With DFT-LDA, we obtain for Nb [Im-3m] a density of states within about 0.2 eV of the Fermi level of 1.503 states/eV per atom and a mean Fermi velocity of 5.705 10⁵ m/s.
Calculations on HfNb5Pd2 [Immm] (-2% biaxial strain in the (100) plane) with DFT (PBEsol) yield a density of states within about 0.2 eV of the Fermi level of 0.977 states/eV per atom, an energy relative to the unstrained cell of 5.793 meV/atom and a mean in-plane stress, positive in tension of -2.823 GPa.
With DFT-LDA, we obtain for AlLaSn$_2$ [P-3m1] a density of states within about 0.2 eV of the Fermi level of 0.433 states/eV per atom.
With DFT (PBEsol), we obtain for Ni3PtAl4 [Pmmm] (on the lattice of Ru3PtAl4) a density of states within about 0.2 eV of the Fermi level of 0.399 states/eV per atom.